First-principles data

Sc4AlN5 (C2/m), (100) surface, 18.0 Å film by optB88-vdW => work function φ 2.98 eV
Cu₂NI (No. 5) by PET-OMat-S (machine-learned potential) => V/N 20.0 Å^3/atom
ordered In₀.₄Ga₀.₆P (No. 44) by PBE+D3(BJ) (remark: doubtful: it includes the strain energy of another functional's geometry) => formation energy -0.30 eV per atom
CoNiGe2Si2 (R-3m), (11-20) surface, 7.7 Å film by PBE => computed energy gap 0.00 eV
Ba2GeSi, (010) film, about 8 Å thick (on the ordered crystal's own axes), with Pb for the outermost Si by PBEsol => work function φ 3.15 eV
VCoNiSi3 (R3m), (11-20) surface, 3.8 Å film by PBEsol => surface energy σ 2.22 J/m2
ordered Hf₀.₅Zr₀.₅O₂ (No. 88), neutral Zr-on-Hf antisite, periodic cell with 24 atoms by PBEsol => average outward breathing displacement of the defect's nearest neighbours 0.005 Å, maximum host-atom displacement 0.015 Å
HfZrTa₂O₈ (No. 6), neutral O self-interstitial, 24-atom supercell, elemental reference states by SevenNet-0 (machine-learned potential) (remark: doubtful) => formation energy E_f -3.15 eV
CoNiSi₄ (No. 166), Ni-site Mn, substitution level 1/4 by PBEsol => a 3.776 Å, lattice parameter c 18.51 Å, average bond length at the dopant site (8 nearest neighbors) 2.305 Å, relative change in mean atomic volume 0.357 %
β-Sn (I41/amd), (100) surface, 17.3 Å film by WC (remark: doubtful: it includes the strain energy of another functional's geometry) => surface energy σ 0.50 J/m2 [measured: Sn (I41/amd): mean surface energy = 0.685 J/m² (solid-vapour, at the melting point)]
ordered Mg₀.₅Zn₀.₅Cl₂ (No. 12), 2D sheet, layer number N = 1 by PBE+D3(BJ) => ionisation energy 7.89 eV
YScNb₂O₈ (No. 3) by SevenNet-0+D3(BJ) (machine-learned potential) => modulus of rigidity (Hill average) 36.89 GPa, E_VRH 98.81 GPa, frequency of the highest optical mode at Γ in the computed cell 782.7 cm^-1, polycrystalline Poisson's ratio ν (Hill average) 0.339, aggregate compressional wave velocity VP 5.490 km/s, transverse sound velocity vt of the polycrystalline aggregate 2.709 km/s
TiO2 (Pnma), N substituting for O (2-fold site), 12.5% N by PBEsol => net spin magnetic moment per cell 1 μB
Mg₂CdZn₂CuO₆ (No. 8) by PBE => density 4.825 g/cc, mean nearest-neighbor separation 2.003 Å, a 12.20 Å, lattice parameter b 3.354 Å, lattice parameter c 7.870 Å, conventional unit cell angle β 105.2 °
Ti₅Si₃C (No. 193) by AM05 => DOS within ~0.4 eV of EF 0.555 states/eV per atom
rock-salt titanium nitride (No. 225), (110) face, slab thickness = 7.5 Å by LDA => DOS within ~0.2 eV of EF 0.489 states/eV per atom